{"formula": "a-In-Zn-O (cation ratio In:Zn = 1:2)", "case": "O atom (bonded to 2 In and 2 Zn; 3.13 Å from the defect) at an O vacancy with one H 2.4 Å away (charge -1; as H on metal; the missing O was bonded to 2 In and 2 Zn; the metals nearest to the vacant site are In at 1.8 Å, Zn at 2.2 Å, In at 2.4 Å, Zn at 2.4 Å and Zn at 3.5 Å)", "xc": "LAK on r2SCAN geometries", "remark": "such values missed their lab check; a learned potential made the glass; it may ionize in a larger cell; metals trap two of the electrons, and in HSE06 such forms are almost never as stable as charge +1", "C_Q(¹⁷O) [MHz]": 1.93}
{"formula": "clean GaSb(110)", "case": "etch step *Ga + *SbH2 + HF(g) → *Ga-F + SbH3(g) (HF turning SbH2 into SbH3; once the site has reacted with 2 HF), simulation cell with a 1.58 nm² cross-section parallel to the surface", "xc": "HSE06-D3(BJ)//r2SCAN+rVV10", "remark": "not checked against measurements; a better way to the gas may need less; the reference surface relaxed to a lower form", "product desorption energy [eV]": 1.21}
{"formula": "hexagonal SiC", "sg": "No. 186", "case": "Mg on Si's site at the C core of the Frank partial of vacancy type, 4H polytype, b = 1/4[0001], ξ along ⟨11-20⟩, faulted (0001) plane, lowest-energy core among those searched, 12.3 Å line length per defect", "xc": "r2SCAN", "remark": "this method missed its lab check in Si; the clean core has a lower form, which was corrected for; the core shifts or is rebuilt, so it depends on the defects' spacing", "binding energy to the dislocation (positive = attractive) for a mid-gap Fermi level, charge state -1 at the core and -2 in the bulk [eV]": 2.43, "binding energy to the dislocation in charge state +1 (positive = attractive) [eV]": 4.43, "binding energy to the dislocation in charge state 0 (positive = attractive) [eV]": 3.58, "binding energy to the dislocation in charge state -1 (positive = attractive) [eV]": 2.84, "binding energy to the dislocation in charge state -2 (positive = attractive) [eV]": 1.99}
{"formula": "a-In-Ga-O (cation ratio In:Ga = 1:2)", "case": "O atom (bonded to 1 In and 3 Ga; 3.11 Å from the defect) at an O vacancy holding two H (charge +2; as one H on metal and a hydroxyl; the missing O was bonded to 3 Ga; nearest metals Ga at 1.8 Å, Ga at 2.3 Å, Ga at 2.7 Å, Ga at 3.0 Å and Ga at 3.0 Å)", "xc": "r2SCAN", "remark": "such values missed their lab check; a learned potential made the glass; the sign means little, as η is near 1", "C_Q(¹⁷O) [MHz]": -3.20, "η (EFG)": 0.96}
{"formula": "orthorhombic TiSi", "sg": "No. 62", "case": "Sn_{Si}, Δμ_i ≤ 0 and vacancy E_f ≥ 0 as the only bounds on the rich limits, no limits from other compounds", "xc": "RPBE on r2SCAN geometries", "remark": "not checked against measurements", "heat of solution of bulk tin at the Ti-rich limit [eV]": 0.47, "heat of solution of bulk tin at the Si-rich limit [eV]": 1.95}
{"formula": "low quartz (SiO2)", "case": "(Li_{i} + Al_{Si}) complex, charge +1, spin 1/2, about C1 symmetry, nucleus: O with 2 Si at 1.59 to 1.64 Å, 2.58 Å from the atom with the most spin", "xc": "HSE06", "remark": "HSE06, which gave the structure, may spread the hole too far", "¹⁷O A_iso [MHz]": -1.85, "electron–nuclear dipolar coupling constant T for ¹⁷O (A∥ = A_iso + 2T) [MHz]": -8.13, "oxygen-17 quadrupole coupling constant (QCC) [MHz]": -5.16, "quadrupole asymmetry parameter": 0.28, "net spin within the atom's Voronoi cell [electrons]": 0.043, "s-orbital spin population in the atom's PAW sphere [electrons]": 0.001}
{"formula": "2×1-reconstructed (100) face of germanium with one hydrogen atom chemisorbed on every dimer atom", "case": "band of the N-C stretch of CH3 bonded to N (mixed with the C-C stretch of CH3 bonded to C; the lower in wavenumber of 2 such; 3 modes per cell) at the reacting site after the step Ge-H* + Hf(NEtMe)4 → Ge-Hf(NEtMe)3* + HNEtMe, cell covering 1.3 square nanometres", "xc": "r2SCAN+rVV10", "remark": "the product may have lower forms", "bond length averaged over the stretching bonds [Å]": 1.453, "longitudinal interatomic force constant (Cartesian IFC) of the bond [eV/Å²]": 19.2, "weight of the assigned motion in the band [%]": 44}
{"formula": "a-Ga-Zn-O (cation ratio Ga:Zn = 1:1)", "case": "O atom (bonded to 1 Ga and 2 Zn; 2.90 Å from the defect) at an O vacancy holding one H (charge +1; as H on metal; the missing O was bonded to 1 Ga and 2 Zn; nearest metals Zn at 1.7 Å, Zn at 2.0 Å, Ga at 2.9 Å, Ga at 3.0 Å and Ga at 3.4 Å)", "xc": "r2SCAN", "remark": "such values missed their lab check; a learned potential made the glass", "C_Q(¹⁷O) [MHz]": 4.86, "η (EFG)": 0.14}
{"formula": "tetragonal Nb4N3", "sg": "No. 139", "case": "Ca_{Nb}, most favorable crystallographically distinct site, rich conditions limited only by the pure elements or spontaneous vacancies, no other intermetallics or compounds included", "xc": "r2SCAN", "remark": "not checked against measurements", "heat of solution of bulk calcium at the Nb-rich limit [eV]": 0.22, "heat of solution of bulk calcium at the N-rich limit [eV]": -1.41}
{"formula": "substitutional gallium on an tantalum site in a-Ni50Ta50", "case": "site average", "xc": "PBEsol on r2SCAN geometries", "remark": "not checked against measurements; a learned potential made the glass; only 2 sites gave a value", "substitutional defect formation energy (bulk Ga and bulk Ta reservoirs) [eV]": -0.65}
{"formula": "Ni(acac) adsorbed on Al-terminated Ni2Al3(10-11)", "case": "acac: acetylacetonate", "xc": "rev-vdW-DF2", "adsorbate net charge from Bader charge analysis [e]": -3.40, "work-function difference between the surface with and without the adsorbate, one adsorbate per 1.21 nm² [eV]": -0.27, "highest harmonic vibrational frequency of the adsorbate [cm⁻¹]": 3041}
{"formula": "the reactant complex of the gas-phase ligand exchange Sn(N(CH3)2)4 + SiH2Cl2 → Sn(N(CH3)2)3Cl + SiH2ClN(CH3)2", "case": "singlet", "xc": "PW6B95-D3(BJ)//ωB97X-D3(BJ)", "remark": "not checked against measurements", "H(298 K) − ΣH(free reactants, 298 K) [kJ/mol]": -40.9}